Calculated properties

pyrite-type PdN2 [Pa-3], F substituting for N, 1 in 32 by PBEsol (remark: doubtful) → ΔE_sub 0.3 eV
CaNb2O6 (010) surface [No. 12], film thickness 7.6 Å by HSE06 → calculated Eg (direct) 5.289 eV
Ca4NiS6 [No. 167] by PET-OMat-S (machine-learned potential) → volume 21 Å^3/atom
BaNi3 (11-20) surface [No. 194], film thickness 10.2 Å by r²SCAN → work function φ 2.9 eV
Ag5In [No. 160] by GAM (remark: doubtful) → near-Fermi-level density of states (DOS, window half-width ≈ 0.4 eV) 0.249 states/eV per atom
BaNiSi, (001)-cut slab, ~8 Å thick, indexed on the ordered crystal's axes, outermost Si replaced by Pb by BEEF-vdW → work function φ 4.3 eV
Ti5Al2N3 [No. 166], neutral antisite Al on the Ti sublattice (AlTi) (site 2 of 3), 40-atom supercell, elemental reference states by HSE06 (remark: doubtful: it includes the strain energy of another functional's geometry) → formation energy E_f 2.2 eV
LiAuS2 (100) surface [No. 12], film thickness 10.1 Å by HSE06 → calculated Eg (direct) 2.074 eV
Th7Te12 [No. 174], neutral N interstitial (N_i), 38-atom simulation cell, Te-rich chemical potentials by PET-MAD-S 1.6 (machine-learned potential) → formation energy E_f -3.5 eV
Ti2Mo8Ge3Si3 [No. 1], neutral vacancy on the Ti sublattice (VTi), calculated in a cell of 32 atoms by LDA → near-Fermi-level density of states (DOS, window half-width ≈ 0.4 eV) 0.586 states/eV per atom
AlSCl [No. 156] by HSE06+BSE → ground-state direct-exciton binding energy 0.710 eV, refractive index at 589 nm including excitonic effects 2.082
FeZnSnO4 [Imma], neutral Ar interstitial, 28-atom cell, from the pure elements by r²SCAN → formation energy E_f 6.4 eV
Zr2BiAs [No. 194], Cd at the Bi position (CdBi), sublattice concentration 1/8 by LDA (remark: doubtful: it includes the strain energy of another functional's geometry) → ΔE_sub 1.8 eV
ZrZn2Sb [No. 119] by r²SCAN-L → near-Fermi-level density of states (DOS, window half-width ≈ 0.2 eV) 0.389 states/eV per atom, average Fermi velocity 4.916 10⁵ m/s
Cu3V2O8 [No. 2] by Hartree-Fock (remark: doubtful: the cell isn't fully relaxed) → largest atomic spin magnetic moment 0.946 μ_B
Zr2Ti2CrN5 [I4/mmm], neutral Zr vacancy, 50-atom cell by WC → near-Fermi-level density of states (DOS, window half-width ≈ 0.4 eV) 0.352 states/eV per atom, spin polarization near the Fermi level 7.64 %, total spin moment ms of the cell 14.48 μ_B, largest atomic spin magnetic moment 2.677 μ_B
Pt8Al (100) surface [No. 139], film thickness 12.4 Å by r²SCAN → work function φ 5.2 eV
GaSe, As at the Se position (AsSe) in a sheet, sublattice concentration 1/18 by r²SCAN → lattice constant a 3.785 Å, vertical height h between the lowest and highest atoms 4.758 Å, mean distance between the dopant and its 3 nearest neighbours 2.405 Å, relative change in area per atom 0.866 %
Li, (0001)-cut slab, ~15 Å thick by TASK → near-Fermi-level density of states (DOS, window half-width ≈ 0.2 eV) 0.441 states/eV per atom
YRhPdZn [No. 216] by LDA → near-Fermi-level density of states (DOS, window half-width ≈ 0.2 eV) 0.523 states/eV per atom, average Fermi velocity 4.340 10⁵ m/s
Ti2ZnO (001) surface [No. 63], film thickness 10.3 Å by HSE12s → work function φ 3.7 eV
Zr3V2C5 [No. 12], neutral vacancy on the Zr sublattice (v_Zr) (site 2 of 2), calculated in a cell of 30 atoms by r²SCAN → average nearest-neighbor outward relaxation at the defect site 0.121 Å, maximum host-atom displacement 0.202 Å
U4ReOsAl6 [No. 164] by r²SCAN (remark: doubtful: the cells may differ in a second way, such as a distortion that only some of them made, so their differences needn't come from the stated change) → magnetization M 0.8 μB per atom
Hg2Zn3Se3Te2 [No. 8] by HSE06 → calculated band gap 0.8 eV
ZrVSe4 [No. 10] by r²SCAN+D3(BJ) → magnetization M 0.2 μB per atom
SrLa2SnO6 [No. 14] by HSE06 → lattice constant a 9.312 Å, lattice parameter b 5.624 Å, unit-cell parameter c 5.993 Å, mass density 6.140 g/cm³, mean nearest-neighbour (NN) spacing 2.172 Å, interaxial angle β in the conventional cell 91.36 deg
FrLiMgTe2 [I-4m2] by r²SCAN → ΔHf -1.3 eV atom⁻¹
Li2HgSiSe4 (100) surface [No. 121], film thickness 5.7 Å by LDA (remark: doubtful: it includes the strain energy of another functional's geometry) → surface energy per unit area 0.6 J/m^2
FrZnI3 [No. 36] by r²SCAN → calculated Eg (direct) 3.611 eV
Sr4PBiO [No. 107], Sn at the Bi position (SnBi), sublattice concentration 1/5 by PBEsol → calculated maximum bandgap in the neighbourhood of the Fermi energy 0.797 eV, calculated HOMO-LUMO energy gap ΔEHL 0.000 eV
ScHfP2 [R-3m] by r²SCAN → volume 18 Å^3/atom
In8GaSn6 [No. 148] by r²SCAN (remark: doubtful: it relaxed to a cell whose proportions differ from the given one's by over 8%) → volume 27 Å^3/atom